formula	symmetry	system	method	remark	E_vac − E_VBM [eV]
AgSbTe2(110)	Fd-3m	d_slab = 6.0 Å	PBEsol	-	4.16
barium sulfide (BaS3)	Aea2	(100) surface, d_slab = 6.8 Å	r2SCAN	-	4.66
ZnBaOS(100)	Pca2_1	d_slab = 6.2 Å	HSE06	-	4.80
In2AgTe3I(010)	Cm	d_slab = 8.9 Å	r2SCAN	-	5.28
cadmium zinc oxide (CdZn2O3)	I4/mmm	(110) surface, d_slab = 9.0 Å	r2SCAN	-	5.03
PbSnS2	C2/m	(010) surface, 8.2 Å film	PBEsol	doubtful: the cells may differ in a second way, such as a distortion that only some of them made, so their differences needn't come from the stated change	4.46
CsCNSe(010)	Pnma	d_slab = 9.5 Å	HSE12	-	5.87
potassium iron molybdenum oxide (KFeMo2O8)	P-3m1	(10-10) surface, d_slab = 14.8 Å	r2SCAN	-	5.87
HgPb2O2Cl2(110)	C2/m	d_slab = 11.0 Å	SCAN+rVV10	-	6.45
ordered In0.5Ga0.5N(010)	Pmc2_1	d_slab = 11.6 Å	PBEsol	-	4.90
SrSiAs2	-	(110) film, about 10 Å thick (on the ordered crystal's own axes), with Sb for the outermost As	PBEsol	-	4.47
ScOBr	-	2D slab	HSE12	-	8.33
MgBe2N2	P-3m1	(10-11) surface, 13.6 Å film	PBEsol+D3	-	4.18
ScTeI	P3m1	2D slab, number of layers: 2	r²SCAN-L	doubtful	4.47
ordered Mg0.5Zn0.5S(001)	Pnma	d_slab = 13.7 Å	LDA	-	5.69
cadmium gallium hafnium oxide (CdGa2HfO6)	P-3m1	(10-10) surface, d_slab = 5.9 Å	HSEsol	-	6.78